First-principles data

Crystal	Symmetry	System	Method	Remark	Engineering shear strain γm corresponding to the stress maximum [%]
Ni₂Al₃	P3̄m1, trigonal	D5₁₃, shear plane (101̄1), shear direction [1̄21̄0], other five stress components held at zero	r2SCAN	not checked against measurements; the indices depend on the axes' setting, which may be turned 180° about c from the usual one	28